Benchmark for Sr2MnUO6 (P21/c)

Density
- calculated, r2SCAN+U: 6.57 g/cm³
- calculated, DFT-r2SCAN: 6.63 g/cm³
- lab: 6.6 g/cm³ (distorted perovskite, from lattice constant, X-ray)